{"compound": "Sb2Se2S", "space_group": "R3m", "method": "r2SCAN+rVV10", "ρ [g cm⁻³]": 5.49, "cohesive energy Ec [eV atom⁻¹]": 3.07}
{"compound": "BeAl2SiN4(102) surface", "space_group": "I-4, #82", "method": "r2SCAN meta-GGA", "surface energy σ [J m⁻²]": 2.59}
{"compound": "TiCu5AgBe3", "space_group": "P4mm, #99", "method": "r2SCAN meta-GGA", "ρ [g cm⁻³]": 7.20, "ΔE vs. competing phases [meV per atom]": 102, "cohesive energy Ec [eV atom⁻¹]": 3.87, "density of states at the Fermi energy [per eV per atom]": 0.33}
{"compound": "CaV2O6", "space_group": "C2/c, #15", "system": "temperature: 300", "method": "Boltzmann equation in PET-MAD, on a structure that the potential relaxed and DFT didn't", "phonon ⟨Γ/ω⟩ at 300 K (MLIP, BTE) [%]": 10.08}
{"compound": "YMgGe", "space_group": "P-62m, #189", "method": "r2SCAN meta-GGA", "net magnetic moment μ [μ_B/atom]": 0.31}
{"compound": "Y2Ir3Cu", "space_group": "P4332, #212", "method": "Meep, on r2SCAN", "contrast of the reticle's dense line/space pattern [%]": 94.5, "best focus (BF) difference between two pitches on the photomask [nm]": 7.7}
{"compound": "LaPaO4", "space_group": "R-3m, #166", "method": "r2SCAN meta-GGA", "high-frequency dielectric constant ε∞ (r2SCAN)": 5.02}
{"compound": "Ti6PtPb", "space_group": "Pm-3, #200", "method": "r2SCAN meta-GGA", "average volume per atom [A^3/atom]": 17.0}